First-principles data

Calculations on rhombohedral NiMnI4 in R-3m with r2SCAN+U+rVV10 yield a μ_0M of 0.18 T.
With r²SCAN, we obtain for Nb4Mn5Al in P4/mmm a μ_0M of 0.47 T and a spin polarization at the Fermi level of 22 %.